{"formula": "one H2S molecule on free-standing monolayer h-BN with a triangular 16-atom hole (ten B and six N) whose 12 rim atoms are replaced by O", "case": "relaxed defect has inequivalent sides, one taken as the top", "xc": "r²SCAN+rVV10", "remark": "r2SCAN+rVV10 missed its lab check on the few such cases measured", "adsorption energy (in its physisorption well on the upper side, negative if bound) [eV]": -0.265}
{"formula": "BH3 precursor or reactant on an unpassivated cubic TaN (100) surface, distorted", "case": "intact molecule, surface coverage 0.65 nm^-2", "xc": "rev-vdW-DF2", "remark": "the same calculation in r2SCAN+rVV10 missed its lab check; the thin slab distorts; the surface is metastable, as it has a lower form", "adsorption energy (against half a free B2H6 molecule) [eV]": -1.54}
{"formula": "atomic P adsorbed on stepped Rh(211)", "case": "1.4 × 10¹⁴ P atoms/cm², lowest-energy position", "xc": "RPBE on rescaled rev-vdW-DF2 geometries", "remark": "the same calculation in rev-vdW-DF2 missed its lab check on pure metals", "adsorption energy (P taken from gaseous PH3 minus 3/2 H2, negative if exothermic) [eV]": -2.41}
{"formula": "B* on Si-terminated PtSi(011)", "case": "with b < a < c, B loading of 1.3 atoms/nm², in its most stable site", "xc": "RPBE on rescaled rev-vdW-DF2 geometries", "remark": "the same calculation in rev-vdW-DF2 missed its lab check on pure metals; metastable, as a structure with a displaced host atom lies lower", "adsorption energy (B taken from gaseous BH3 minus 3/2 H2, negative if exothermic) [eV]": 0.54}